DFT results

* Cu2 Pb1 S4 Si1 (P3221, #154): r2SCAN, without spin-orbit coupling, over all directions mean electron mass 0.97 electron masses
* Cu1 In1 Mg1 Te3 (Cm, #8), (51-2) slab: r2SCAN+rVV10 surface energy 0.5 J/m²
* Fe4RhGa2 (R-3m), (01-18) surface: DFT (r2SCAN) surface energy 1.9 J/m²
* alpha-B (R-3m, #166), (10-11) slab: DFT (r2SCAN) surface energy 2.5 J/m²